| Formula | System | Method | Remark | log10(R_Ru(0001)/R_Si₃N₄) for uptake at 150 °C | log10(R_Ru(0001)/R_Si₃N₄) for uptake at 250 °C | log10(R_Ru(0001)/R_Si₃N₄) for uptake at 350 °C |
|---|---|---|---|---|---|---|
| bare Ru(0001) versus amorphous Si₃N₄ with surface densities of 4.3 nm⁻² NH₂ and 4.3 nm⁻² NH | initial uptake of bis(ethylcyclopentadienyl)ruthenium after the inhibitor bis(dimethylamino)dimethylsilane (100 Pa; a layer with a one-molecule gap in each cell wherever it stays), partial pressure of the precursor: 10 Pa | transition-state theory on optB88-vdW//r2SCAN+rVV10 (no better than guessing on published processes) | r2SCAN+rVV10 missed its lab check on sticking probabilities; first steps on ideal surfaces, not a film's selectivity; one patch of a glass that a learned potential made; the slab has a lower form; this approach missed its lab check on selectivity; uptake on Ru(0001) may be too high; uptake on Si3N4 is rough | 20.4 | 17.5 | 15.5 |